Simulation summary

## HfZrO4 in Cmmm, Pt on Zr's site
DD-RSH-CAM results
remark: spin-orbit coupling matters here, and is left out; less sure for a partly filled d or f shell; a charge may not be stable
transition level above valence band (0/-1): 3.86 eV
transition level below conduction band (0/-1): 2.66 eV
transition level above valence band (-1/-2): 4.01 eV
transition level below conduction band (-1/-2): 2.51 eV

## amorphous multicomponent oxide with In, Ga and Zn cations in a mole ratio of 1:4:1, O atom (bonded to 3 Ga; 3.66 Å from the defect) at an O vacancy (charge 0; the missing O was bonded to 2 Ga and 1 Zn; nearest metals Ga at 1.5 Å, Ga at 1.6 Å, Zn at 2.7 Å, Ga at 3.0 Å and Ga at 3.5 Å)
HSE06 on r²SCAN geometries results
remark: such values missed their lab check; a learned potential made the glass
quadrupole coupling C_Q of ¹⁷O: 4.95 MHz

## amorphous In-Ga-O with In:Ga = 3:1, O atom (bonded to 2 In and 2 Ga at 1.94 to 2.36 Å), quenched sample no. 8, free of defects
r2SCAN meta-GGA results
remark: such values missed their lab check; a learned potential made the glass
quadrupole coupling C_Q of ¹⁷O: -4.12 MHz
field-gradient asymmetry η: 0.64

## gaseous TaF2, name: tantalum difluoride
binary-encounter-Bethe (BEB) theory on G0W0 levels//ωB97X-D3(BJ) results
remark: not checked against measurements; a ground state's spin is unsure
peak total electron-impact ionization cross section: 7.66 Å²
electron energy at the peak of the ionization cross section: 85 eV

## AlI3 adsorbed on Al-terminated Al3Ti(110) precovered with 8.6 CH3 per nm², 1.4 nm² cell
rev-vdW-DF2 results
remark: the layer has a lower arrangement that the search missed; the layer is metastable
longest Al-I bond length within the adsorbate: 2.54 Å

## monoclinic ZrO₂, substitutional osmium impurity at the zirconium site, charge -3, spin 1/2, about C1 symmetry, nucleus: Zr with 7 O at 2.06 to 2.22 Å, 3.55 Å from the atom with the most spin
PBEsol on HSE06 geometries results
remark: hardly checked against measurements for such a metal; this charge is never the stable one; the isotropic part lacks core polarization
axial ⁹¹Zr hyperfine coupling b (A∥ = a + 2b): -1.12 MHz

## uptake of C₂O₄²⁻ by [Ce(C₂O₄)₂(H₂O)₄]⁻ in aqueous solution, yielding [Ce(C₂O₄)₃(H₂O)₂]³⁻ + 2 H₂O, ligand, in any protonation state: oxalate
PBE0-D3(BJ)/SMD//B3LYP-D4 with 12 explicit outer waters results
remark: the same calculation in ωB97M-V/SMD missed its lab check; the method's mean absolute error on like measurements is 3.3 log units
log10 of the binding constant at 25 °C: 4.8

## hexagonal NbSi₂ in P6₂22, free-standing 1.08 nm diameter [2-1-10] nanowire, 30 atoms per unit cell, composition Nb₁₀Si₂₀, T = 300 K, transport along the wire axis
PBEsol + non-self-consistent spin-orbit coupling on rescaled r²SCAN geometries results
remark: not checked against measurements; partly reconstructed from the ideal cut; functionals differ widely on its moments; its moments gain little, and may vanish with more k-points; very sensitive to the Fermi level
ballistic conductance (Fermi level shifted by -0.2 eV): 2.56 G₀
ballistic conductance (Fermi level shifted by -0.1 eV): 2.84 G₀
ballistic conductance (Fermi level shifted by +0.1 eV): 3.30 G₀
ballistic conductance (Fermi level shifted by +0.2 eV): 3.30 G₀

## Al₂O₃ (amorphous, clean surface), etch step COF2(g) → COF (on 1 Al and 1 O) + F (on 1 Al), with the surface's O-Al parted (COF2 breaking its C-F bond), 1.11 nm² slab model
r²SCAN+rVV10 results
remark: one patch of a glass that a learned potential made; the saddle covers only a later part of the step; charges from the smooth valence density
total Bader charge of the atoms that came from the gas (at the transition state): -0.34 e

## Si–Ge bond oxidation by aqueous H₂O₂/HF in the SiH(GeH₃)₂-GeH₃ cluster model of SiGe, 3 extra waters included explicitly, relative to the preassociated etchant at 1 M, multistep oxidation path
ωB97M-V/C-PCM//B3LYP-D4 results
remark: this method missed its lab check
Gibbs energy of the reactant complex relative to the separated reactants (25 °C): 42.9 kJ/mol
Gibbs energy of the first transition state relative to the separated reactants (Si-O forms and 2 H transfers, 25 °C): 144.7 kJ/mol
Gibbs energy of the intermediate relative to the separated reactants (adduct, 25 °C): 145.1 kJ/mol
Gibbs energy of the second transition state relative to the separated reactants (Ge-O forms, Si-Ge breaks, O-O breaks and 2 H transfers, 25 °C): 149.9 kJ/mol
Gibbs energy of the product complex relative to the separated reactants (25 °C): -378.9 kJ/mol

## atomic C adsorbed on Al-terminated γ-TiAl(110) precovered with 13.9 N per nm², lateral cell area: 1.37 nm²
RPBE//rev-vdW-DF2 results
remark: the same calculation in rev-vdW-DF2 missed its lab check on clean surfaces; the surface itself rearranges; the layer rearranges into a higher form than its reference, and a lower one may exist; the layer has a lower arrangement that the search missed; may include a further rebuilding of the surface
formation energy (against CH4(g) and H2(g)): 0.70 eV
change in adsorption energy from the clean surface (positive if weaker): -0.94 eV

## orthorhombic TiSi₂ in Cmcm, dissolved Mg, element-rich limits at μi = μi(pure element) or where a vacancy formation energy reaches zero, other compounds neglected
PBEsol on r²SCAN geometries results
remark: not checked against measurements
equilibrium activation energy of diffusion as an interstitial, from its most stable site (Ti-rich): 6.29 eV
equilibrium activation energy of diffusion as an interstitial, from its most stable site (Si-rich): 5.28 eV

## P on Si's site with added H near the interface of Si4O5N2 on Si(001), 3.5 Å into the Si from interface 1
TASK results
remark: one site in one model; a metastable level in HSE06; its depth differs with its charge; the same calculation in HSE06 missed its lab check
transition level above valence band of Si (+2/+1): 0.59 eV

## rutile (TiO₂), substitutional osmium impurity at the titanium site, total spin moment of 1 μB in the -1 charge state and 0 μB in the -2 charge state
HISS results
remark: the spin is unsure; depends on the cell's size; this method missed its lab check
transition level above valence band (-1/-2): 3.87 eV
transition level below conduction band (-1/-2): 0.29 eV

## Ir(C2H4)2(acac) adsorbed on Ir(111) precovered with 7.4 Si per nm², 1.61 nm² cell, acac: acetylacetonate
rev-vdW-DF2 results
longest C-O bond length within the adsorbate: 1.49 Å

## w-AlN, substitutional zinc impurity at the aluminum site paired with a substitutional titanium impurity at the aluminum site, global-minimum configuration found for each charge state
r2SCAN meta-GGA results
remark: not checked against measurements
transition level above valence band (+1/0): 0.08 eV
pressure coefficient of the transition level's height above the valence band (+1/0): 0 meV/GPa
pressure coefficient of the transition level's depth below the conduction band (+1/0): 42 meV/GPa